Computed values

Task: estimate the r2SCAN result for the (10-2) surface of Ag8GaAl2 (P21/m).
Answer: surface energy per unit area 0.94 J/m²

Q: What does r2SCAN give for the (100) surface of NaPaO3 (Pm-3m) (remark: may be polar)?
A: The surface energy per unit area is 1.44 J/m².

Q: What does r2SCAN give for TaNb3Ni2 (#42)?
A: The G is 73 GPa and the Young's modulus is 197 GPa.

Task: estimate the r2SCAN result for Ba4Zn(001) (#139) (remark: on the first side of (001), next to Ba).
Answer: r2SCAN dissociative adsorption energy of H2 (adjacent fragments) -1.56 eV and transition-state energy E_TS for dissociative adsorption of H2 (r²SCAN) -0.01 eV

Q: What does r2SCAN give for a V_N (q = 0) center in Nowotny–Juza lithium zinc nitride (N-rich limit)?
A: The E_form is 2.46 eV.

Q: What does r2SCAN give for YNiGa(101) (#62)?
A: The hydrogen adsorption energy calculated with the r²SCAN functional is -0.92 eV, the nitrogen adsorption energy calculated with the r²SCAN functional is -1.57 eV and the r2SCAN adsorption energy of H relative to that of N is 0.65 eV.

Task: estimate the r2SCAN result for Hf3AlB8 (#191).
Answer: density ρ 9.39 g/cc, signed distance to the hull of all other phases (positive above) 50 meV atom⁻¹, E_coh per atom 6.79 eV atom⁻¹ and electronic DOS g(E_F) 0.13 per eV per atom

Task: estimate the r2SCAN0 result for Ba7Sr8CrO16 (#12).
Answer: atomic volume 18.4 Å³/atom